| Compound | Symmetry | Theory | Volume per atom [A^3/atom] |
|---|---|---|---|
| Na₂Pt₃O₄ | Immm, #71 | MACE-MPA-0 (machine-learned potential) | 12.8 |
| Zr6CuAuAl4 | I4/mmm | HSEsol | 18.4 |